Computed values

At the optB88-vdW level, monoclinic LaPbRuSi (space group P21/m) (uniaxial [010] strain of +2%, laterally clamped) shows an electronic density of states near the Fermi level (within about 0.2 eV) of 0.406 states/eV per atom.

At the r2SCAN level, rhombohedral ordered Mg0.25Hg0.75Te (space group R3m) shows a mean atomic volume of 35.1 Å³ per atom.

According to r2SCAN, tetragonal GeMnSc (space group P4/nmm) has a mean atomic volume of 17.9 Å³ per atom.

At the DSH level, Al2PAs (space group R3m) shows a theoretical minimum direct band gap of 3.129 eV.